DFT results

formula; symmetry; system; theory; remark; result
wurtzite ZnO; P63mc; S on O's site, charge +1, spin 1/2, about C1 symmetry, nucleus: Zn with 3 O at 1.93 to 1.94 Å and 1 S at 2.28 Å, 2.28 Å from the atom with the most spin, the lower in isotropic coupling's size of 2 such; HSE06; "this charge is never the stable one; not fully relaxed; probably depends on the cell's size; sensitive to the k-mesh"; "quadrupole coupling eQVzz/h of ⁶⁷Zn 25.2 MHz; field-gradient asymmetry η 0.29; net spin on the atom (in its Voronoi cell) 0.027 electrons; net s spin on the atom (in its PAW sphere) -0.005 electrons; net p spin on the atom (in its PAW sphere) 0.005 electrons; net d spin on the atom (in its PAW sphere) 0.026 electrons"
InGaZnO4; P2/m; zinc antisite on the gallium site paired with an oxygen monovacancy, Ga and Zn ordered in rows, charge 0, spin 1/2, on the O site with 2 Ga and 2 Zn at a mean 1.99 Å, about Cs symmetry, nucleus: Zn with 4 O at 1.97 to 2.21 Å, with the most spin, mean of 2 alike; DD-PBE0 on HSE06 geometries; this charge is never the stable one; "quadrupole coupling eQVzz/h of ⁶⁷Zn 26.3 MHz; net spin on the atom (in its Voronoi cell) 0.215 electrons"